Formula & Symmetry & System & Method & Remark & Surface energy [J/m²] \\
\hline
cubic Cd4TeSe3 (210) surface & P-43m & - & r2SCAN+rVV10 & - & 0.64 \\
trigonal BiInTe (10-10) surface & P-3m1 & - & r2SCAN+rVV10 & perhaps lowered by a distortion & 0.54 \\
tetragonal RbIn4 (112) surface & I4/mmm & - & DFT (r2SCAN) & - & 0.45 \\
orthorhombic Ag2SeO4 (110) surface & Fddd & - & r2SCAN+rVV10 & - & 0.55 \\
tetragonal Zr4MnCu (310) surface & I422 & - & DFT (r2SCAN) & - & 1.68 \\
trigonal TiVGaN (10-11) surface & P-3m1 & - & DFT (r2SCAN) & - & 1.95 \\
monoclinic CsCuCoF6 (10-1) surface & C2/c & - & DFT (r2SCAN) & - & 0.52 \\
monoclinic Li3SrPd (101) surface & P21/m & - & DFT (r2SCAN) & - & 0.49 \\
rhombohedral Y4Mg3Tl (01-12) surface & R-3m & - & DFT (r2SCAN) & - & 1.12 \\
Sr2ZnReO6 & I4/m & (112) surface & DFT (r2SCAN) & - & 0.95 \\
orthorhombic CaB2C6 (010) surface & Fmm2 & - & DFT (r2SCAN) & - & 0.99 \\
tetragonal Ba2Ca2P2O (001) surface & I4/mmm & - & r2SCAN+rVV10 & - & 0.44 \\